Simulation summary

gas-phase reaction CoCp(CO)(thf) → CoCp(thf) + CO, thf: tetrahydrofuran
functional: a collision-limit estimate on ωB97M(2)//PBE0-D3(BJ)
remark: not checked against measurements; the functionals disagree widely; a ground state's spin is unsure
log10 of an upper bound on the high-pressure rate constant in s⁻¹ (200 °C): 2.1
log10 of an upper bound on the high-pressure rate constant in s⁻¹ (300 °C): 4.9
log10 of an upper bound on the high-pressure rate constant in s⁻¹ (400 °C): 6.9

gas-phase reaction Rh(hfac)(chd) → Rh(hfac) + chd, chd: 1,3-cyclohexadiene, hfac: hexafluoroacetylacetonato
functional: a collision-limit estimate on PBE0-D3(BJ)
remark: not checked against measurements; a ground state's spin is unsure
log10 of an upper bound on the high-pressure rate constant in s⁻¹ (200 °C): -13.5
log10 of an upper bound on the high-pressure rate constant in s⁻¹ (300 °C): -7.5
log10 of an upper bound on the high-pressure rate constant in s⁻¹ (400 °C): -3.2

the gas-phase reaction ReO3(NEtMe) → ReO3 + NEtMe
functional: a collision-limit estimate on CCSD(T)//PBE0-D3(BJ)
remark: not checked against measurements
log10 of an upper bound on the high-pressure rate constant in s⁻¹ (200 °C): -19.6
log10 of an upper bound on the high-pressure rate constant in s⁻¹ (300 °C): -12.8
log10 of an upper bound on the high-pressure rate constant in s⁻¹ (400 °C): -8.0

gas-phase reaction RhI3 → RhI2 + I
functional: a collision-limit estimate on CCSD(T)//PBE0-D3(BJ)
remark: not checked against measurements; a ground state's spin is unsure; a large T1 diagnostic; the program warned about an electronic state
log10 of an upper bound on the high-pressure rate constant in s⁻¹ (200 °C): -5.2
log10 of an upper bound on the high-pressure rate constant in s⁻¹ (300 °C): -1.4
log10 of an upper bound on the high-pressure rate constant in s⁻¹ (400 °C): 1.2

the gas-phase reaction TaCl3(OiPr)2 → TaCl2(OiPr)2 + Cl
functional: a collision-limit estimate on r²SCAN-D4//PBE0-D3(BJ)
remark: not checked against measurements
log10 of an upper bound on the high-pressure rate constant in s⁻¹ (200 °C): -28.1
log10 of an upper bound on the high-pressure rate constant in s⁻¹ (300 °C): -20.1
log10 of an upper bound on the high-pressure rate constant in s⁻¹ (400 °C): -14.5

gas-phase reaction Ga(NMe2)2(OiPr) → Ga(NMe2)(OiPr) + NMe2
functional: a collision-limit estimate on PBE0-D3(BJ)
remark: not checked against measurements
log10 of an upper bound on the high-pressure rate constant in s⁻¹ (200 °C): -11.7
log10 of an upper bound on the high-pressure rate constant in s⁻¹ (300 °C): -6.2
log10 of an upper bound on the high-pressure rate constant in s⁻¹ (400 °C): -2.4

gas-phase reaction Ta(iBu)Cl4 → TaCl4 + iBu
functional: a collision-limit estimate on PBE0-D3(BJ)
remark: not checked against measurements
log10 of an upper bound on the high-pressure rate constant in s⁻¹ (200 °C): -3.3
log10 of an upper bound on the high-pressure rate constant in s⁻¹ (300 °C): 0.8
log10 of an upper bound on the high-pressure rate constant in s⁻¹ (400 °C): 3.7

gas-phase reaction MoCl6 → MoCl5 + Cl
functional: a collision-limit estimate on r²SCAN-D4//PBE0-D3(BJ)
remark: not checked against measurements
log10 of an upper bound on the high-pressure rate constant in s⁻¹ (200 °C): -0.5
log10 of an upper bound on the high-pressure rate constant in s⁻¹ (300 °C): 2.7
log10 of an upper bound on the high-pressure rate constant in s⁻¹ (400 °C): 4.9

gas-phase reaction GeMe3(dmae) → GeMe3 + dmae, dmae: 2-dimethylaminoethoxo
functional: a collision-limit estimate on CCSD(T)//PBE0-D3(BJ)
remark: not checked against measurements
log10 of an upper bound on the high-pressure rate constant in s⁻¹ (200 °C): -24.4
log10 of an upper bound on the high-pressure rate constant in s⁻¹ (300 °C): -16.6
log10 of an upper bound on the high-pressure rate constant in s⁻¹ (400 °C): -11.1

gas-phase reaction MnCp(CO)2(thf) → MnCp(CO)2 + THF, thf: tetrahydrofuran
functional: a collision-limit estimate on ωB97M-V//PBE0-D3(BJ)
remark: not checked against measurements; unsure, as CCSD(T) disagrees; a ground state's spin is unsure; at the collision or kT/h limit
log10 of an upper bound on the high-pressure rate constant in s⁻¹ (400 °C): 13.1

the gas-phase reaction Ti(C5Me5)(OEt)3 → Ti(C5Me5)(OEt)2 + OEt
functional: a collision-limit estimate on PBE0-D3(BJ)
remark: not checked against measurements
log10 of an upper bound on the high-pressure rate constant in s⁻¹ (200 °C): -16.8
log10 of an upper bound on the high-pressure rate constant in s⁻¹ (300 °C): -10.2
log10 of an upper bound on the high-pressure rate constant in s⁻¹ (400 °C): -5.6

the gas-phase reaction Ca(NEt2)2 → Ca(NEt2) + NEt2
functional: a collision-limit estimate on PBE0-D3(BJ)
remark: not checked against measurements
log10 of an upper bound on the high-pressure rate constant in s⁻¹ (200 °C): -10.3
log10 of an upper bound on the high-pressure rate constant in s⁻¹ (300 °C): -5.1
log10 of an upper bound on the high-pressure rate constant in s⁻¹ (400 °C): -1.5

gas-phase reaction Hf(NMe2)3(NSi2H6) → Hf(NMe2)3 + NSi2H6, NSi2H6: disilylamido
functional: a collision-limit estimate on CCSD(T)//PBE0-D3(BJ)
remark: not checked against measurements
log10 of an upper bound on the high-pressure rate constant in s⁻¹ (200 °C): -35.4
log10 of an upper bound on the high-pressure rate constant in s⁻¹ (300 °C): -25.8
log10 of an upper bound on the high-pressure rate constant in s⁻¹ (400 °C): -19.0

gas-phase reaction BiCl2(OiPr) → BiCl2 + OiPr
functional: a collision-limit estimate on PBE0-D3(BJ)
remark: not checked against measurements
log10 of an upper bound on the high-pressure rate constant in s⁻¹ (200 °C): -7.9
log10 of an upper bound on the high-pressure rate constant in s⁻¹ (300 °C): -3.1
log10 of an upper bound on the high-pressure rate constant in s⁻¹ (400 °C): 0.3

gas-phase reaction Si(iPr)4 → Si(iPr)3 + iPr
functional: a collision-limit estimate on ωB97M-V//PBE0-D3(BJ)
remark: not checked against measurements
log10 of an upper bound on the high-pressure rate constant in s⁻¹ (200 °C): -17.1
log10 of an upper bound on the high-pressure rate constant in s⁻¹ (300 °C): -10.4
log10 of an upper bound on the high-pressure rate constant in s⁻¹ (400 °C): -5.7

the gas-phase reaction WOF4(NHMe2) → WOF4 + HNMe2
functional: a collision-limit estimate on r²SCAN-D4//PBE0-D3(BJ)
remark: not checked against measurements
log10 of an upper bound on the high-pressure rate constant in s⁻¹ (200 °C): 5.9
log10 of an upper bound on the high-pressure rate constant in s⁻¹ (300 °C): 8.0
log10 of an upper bound on the high-pressure rate constant in s⁻¹ (400 °C): 9.6

gas-phase reaction W(OiPr)5 → W(OiPr)4 + OiPr
functional: a collision-limit estimate on ωB97M(2)//PBE0-D3(BJ)
remark: not checked against measurements
log10 of an upper bound on the high-pressure rate constant in s⁻¹ (200 °C): -16.8
log10 of an upper bound on the high-pressure rate constant in s⁻¹ (300 °C): -10.4
log10 of an upper bound on the high-pressure rate constant in s⁻¹ (400 °C): -5.9

gas-phase reaction SeMe(NHMe) → SeMe + NHMe
functional: a collision-limit estimate on ωB97M-V//PBE0-D3(BJ)
remark: not checked against measurements
log10 of an upper bound on the high-pressure rate constant in s⁻¹ (200 °C): -5.4
log10 of an upper bound on the high-pressure rate constant in s⁻¹ (300 °C): -1.3
log10 of an upper bound on the high-pressure rate constant in s⁻¹ (400 °C): 1.6

the gas-phase reaction AsMe2(OMe) → AsMe2 + OMe
functional: a collision-limit estimate on CCSD(T)//PBE0-D3(BJ)
remark: not checked against measurements
log10 of an upper bound on the high-pressure rate constant in s⁻¹ (200 °C): -14.9
log10 of an upper bound on the high-pressure rate constant in s⁻¹ (300 °C): -9.1
log10 of an upper bound on the high-pressure rate constant in s⁻¹ (400 °C): -5.0

gas-phase reaction Nb(tBu)Cl4 → NbCl4 + tBu
functional: a collision-limit estimate on r²SCAN-D4//PBE0-D3(BJ)
remark: not checked against measurements
log10 of an upper bound on the high-pressure rate constant in s⁻¹ (200 °C): 8.1
log10 of an upper bound on the high-pressure rate constant in s⁻¹ (300 °C): 10.1
log10 of an upper bound on the high-pressure rate constant in s⁻¹ (400 °C): 11.5

the gas-phase reaction GeMe3(OAc) → GeMe3 + OAc
functional: a collision-limit estimate on PBE0-D3(BJ)
remark: not checked against measurements
log10 of an upper bound on the high-pressure rate constant in s⁻¹ (200 °C): -25.7
log10 of an upper bound on the high-pressure rate constant in s⁻¹ (300 °C): -17.8
log10 of an upper bound on the high-pressure rate constant in s⁻¹ (400 °C): -12.2

the gas-phase reaction [MoCl4]2 → 2 MoCl4
functional: a collision-limit estimate on CCSD(T)//PBE0-D3(BJ)
remark: not checked against measurements; a ground state's spin is unsure; at the collision or kT/h limit
log10 of an upper bound on the high-pressure rate constant in s⁻¹ (300 °C): 13.1

gas-phase reaction Ir(Me-amd)3 → Ir(Me-amd)2 + Me-amd, Me-amd: N,N'-dimethylacetamidinato
functional: a collision-limit estimate on r²SCAN-D4//PBE0-D3(BJ)
remark: not checked against measurements
log10 of an upper bound on the high-pressure rate constant in s⁻¹ (200 °C): -7.3
log10 of an upper bound on the high-pressure rate constant in s⁻¹ (300 °C): -2.5
log10 of an upper bound on the high-pressure rate constant in s⁻¹ (400 °C): 0.9

gas-phase reaction SnCl4(NHMe2) → SnCl4 + HNMe2
functional: a collision-limit estimate on ωB97M-V//PBE0-D3(BJ)
remark: not checked against measurements
log10 of an upper bound on the high-pressure rate constant in s⁻¹ (200 °C): 9.4
log10 of an upper bound on the high-pressure rate constant in s⁻¹ (300 °C): 10.9
log10 of an upper bound on the high-pressure rate constant in s⁻¹ (400 °C): 11.9